DFT results

WSe2 (P-6m2) | HSE06+D3 | net magnetization 0.00 Bohr magnetons per atom
Ba2TaNbO6 (Fm-3m) | r²SCAN (remark: the magnetic order is undecided) | net magnetization 0.00 Bohr magnetons per atom
chalcopyrite CuGaS2 (I-42d) | HSEsol | net magnetization 0.00 Bohr magnetons per atom
Cd2ZnI6 (Cm) | r²SCAN | net magnetization 0.00 Bohr magnetons per atom
BaGa2Al2 (I4/mmm) | r²SCAN | net magnetization 0.00 Bohr magnetons per atom
CdTe4 (P3121) | r²SCAN+rVV10 | net magnetization 0.00 Bohr magnetons per atom
PbSn2O5 (Pbam) | r²SCAN | net magnetization 0.00 Bohr magnetons per atom
LiMgB4 (P6/mmm) | r²SCAN | net magnetization 0.00 Bohr magnetons per atom
HfZrS6 (Pm) | r²SCAN+rVV10 | net magnetization 0.00 Bohr magnetons per atom
NiS2O6F2 (P-3) | r²SCAN+U+rVV10 (remark: the magnetic order is undecided) | net magnetization 0.18 Bohr magnetons per atom
CaBi4Ti4O15 (Cmc21) | HSE | net magnetization 0.00 Bohr magnetons per atom
NaSr6In2O6 (I4/mmm) | r²SCAN | net magnetization 0.00 Bohr magnetons per atom